DFT results

DFT (PBEsol) run on tetragonal Ca2CdSe2F2 (space group P-4m2, No. 115) (remark: doubtful) finished: harmonic mean of the directional hole effective masses = 0.907 m0